Simulation summary

Task: estimate the HISS result for CoMgC4N4Se4 in I-4, tetragonal.
Answer: calculated bandgap energy 4.2 eV

Q: What does r2SCAN+D3(BJ) give for Pt5SSe8Te in P3m1 (+0.75% biaxial strain in the (0001) plane)?
A: The volume is 21 Å³/atom.

Q: What does PET-OMat-S (machine-learned potential) give for InGa2BP4 in R3m?
A: The C44 is 40.59 GPa, the νH is 0.265, the empirically estimated Vickers hardness is 6.604 GPa, the polycrystalline P-wave velocity is 5.782 km/s, the shear sound speed (polycrystalline) is 3.271 km/s and the θD from elastic constants is 400.7 K.

Q: What does PBEsol give for AgCa2LiCl6 in R3, rhombohedral (under an applied pressure of 1 GPa)?
A: The median optical transition energy is 8.777 eV.

Task: estimate the r2SCAN result for Cd2RbCsSbP in P-3m1, trigonal (fixed CsRbZn2SbP cell).
Answer: near-Fermi-level density of states (DOS, window half-width ≈ 0.4 eV) 0.129 states/eV per atom

Q: What does r2SCAN give for ScLa5Sb6 in C2/m, monoclinic?
A: The volume is 34 Å³/atom.

Task: estimate the PBEsol result for SrAsP2 in P-1 (on the lattice of BaAsP2).
Answer: G_VRH 19.11 GPa, VRH-averaged elastic modulus E 47.64 GPa, νH 0.246, polycrystalline P-wave velocity 3.889 km/s and shear sound speed (polycrystalline) 2.256 km/s

Q: What does PBEsol give for Hg3MnSe4 in P-43m, cubic (spins antiparallel between neighbouring (111) planes)?
A: The largest local spin magnetic moment μ_spin is 4.123 μB and the E − EFM (FM-initialized reference) is -10.82 meV per Mn atom.

Task: estimate the rev-vdW-DF2 result for TiHf2SSe5 in P3m1, trigonal (+1.5% (0001) biaxial strain).
Answer: near-Fermi-level density of states (DOS, window half-width ≈ 0.2 eV) 0.132 states/eV per atom, E(ε) − E(0) 4.084 meV atom⁻¹ and average in-plane normal stress (+ tensile, − compressive) 1.916 GPa

Task: estimate the PBEsol result for Ni2PdRhGe2 in P4mm, tetragonal (uniaxially strained by -0.75% along [100]).
Answer: calculated bandgap energy 0.0 eV

Task: estimate the PBEsol result for K2ZrTaC6 in Fm-3m (remark: doubtful).
Answer: near-Fermi-level density of states (DOS, window half-width ≈ 0.2 eV) 0.614 states/eV per atom

Q: What does HSE06 give for PdFeS2 in P-6m2, hexagonal?
A: The calculated bandgap energy is 0.0 eV.